{"compound": "Ti5NiBSi2", "space_group": "Amm2", "method": "PBEsol", "mean distance from Ni to its 2 nearest neighbours [Å]": 2.112}